Computed values

PBE run on chromium vanadium oxide (CrV₂O₆) (space group #136) finished: bulk modulus = 170 GPa
PBE run on Ag2Bi6Te5S5 (space group Pm) finished: magnetic moment = 0.0 μB/atom
r2SCAN+rVV10 run on Ag2SnTe2 (space group P-3m1) finished: density = 7.21 g/cm³, cohesive energy = 3.09 eV/atom
HSE06 run on tin osmium sulfide (SnOsS) (space group #14) finished: calculated band gap = 0.7 eV